Computed values

hexagonal GaN, defect pair of substitutional Be on the Ga site and substitutional Mn on the Ga site, charge -1, spin 2, about Cs symmetry, nucleus: Ga with 4 N at 1.95 to 1.96 Å, 3.18 Å from the atom with the most spin / HSE06 / CQ(⁶⁹Ga): 2.85 MHz / quadrupolar asymmetry parameter ηQ: 0.48 / Voronoi spin population of the atom: 0.002 electrons / PAW-sphere s spin population of the atom: 0.002 electrons / net p-electron spin within the atom's projector augmented-wave sphere: 0.001 electrons / d contribution to the site's PAW-sphere spin magnetisation: -0.001 electrons